a parallel bilayer of GaS with its upper layer shifted 5/12 of the cell's long diagonal from AbbA AbbA stacking (at -4% biaxial strain, sites lettered from the bottom, anions in capitals, AbbA BccB is at 1/3) was studied in r²SCAN+rVV10 (remark: not checked against measurements), where its ΔE<sub>stack</sub> w.r.t. AbbA BccB equals 5.93 meV per unit cell, its perpendicular distance between facing atomic planes of neighbouring layers equals 3.290 Å and its potential step ΔV (upper minus lower vacuum) equals -7.9 mV.
Within LDA, a bilayer of GaSe-type Ga2SSe (Se-Ga-Ga-S from the bottom) on GaSe in AbbA CaaC stacking (sites lettered from the bottom, anions in capitals, strained to a common lattice) (remark: not checked against measurements) is found to have a ΔE<sub>stack</sub> w.r.t. AbbA BccB of -0.51 meV per unit cell, a perpendicular distance between facing atomic planes of neighbouring layers of 3.122 Å, a potential step ΔV (upper minus lower vacuum) of -193.0 mV, a rigid-layer shear (C) mode frequency of 14.3 cm^-1 and an interlayer breathing mode frequency in the rigid-layer approximation of 25.7 cm^-1.
a bilayer of GaSe-type Ga2SSe (S-Ga-Ga-Se from the bottom) on GaS midway between AbbA BccB and AbbA CaaC stacking (sites lettered from the bottom, anions in capitals, strained to a common lattice) was studied in HSE06-D3(BJ) on r²SCAN+rVV10 geometries (remark: not checked against measurements; sensitive to the layer spacing, which this method didn't relax), where its ΔE<sub>stack</sub> w.r.t. AbbA BccB equals 19.32 meV per unit cell.